| Formula | Symmetry | Theory | Remark | Alloy formation enthalpy from the Pm-3m parent compounds Ca3NbO4 and Sr3NbO4 [meV per atom] |
|---|---|---|---|---|
| strontium calcium niobium oxide (Sr3Ca3Nb2O8) | Fmmm, No. 69 | GGA-PBE | doubtful: it includes the strain energy of another functional's geometry | 29.54 |